First-principles data

DFT-PBEsol predicts that the band of the bend of OH bonded to Ga (mixed with the bend of OH bonded to two Zn; the higher in wavenumber of 2 such; one mode per cell) at the reacting site before the step O-H* + O-AlMe2* → (O)2AlMe* + CH4 (earlier: AlMe3 monomer binds at O-H and loses Me as CH4) on a-InGaZnO4 surface at a coverage of 6.9 OH/nm² (slab model with a cell area of 1.2 nm²) (remark: not checked against measurements; one small patch, and a learned potential made the glass; rough, from few k-points) has an infrared intensity per cell, sum of the two in-plane polarizations of 300 km/mol.

r2SCAN+rVV10 predicts that the band of the antisymmetric deformation of CH3 bonded to Si (6 modes per cell) at the reacting site after the step Hf-O-H* + SiMe3(NMe2) → Hf-O-SiMe3* + HNMe2 (earlier: HfCl4 binds at O-H and loses Cl as HCl, then H2O replaces the grafted group's Cl with OH, releasing HCl (three times)) on α-cristobalite SiO2(101) with a single-silanol density of 4.9 nm⁻² (slab model with a cell area of 1.6 nm²) (remark: not checked against measurements; the product may have lower forms) has an infrared band strength per cell for out-of-plane polarisation of 3.0 km/mol.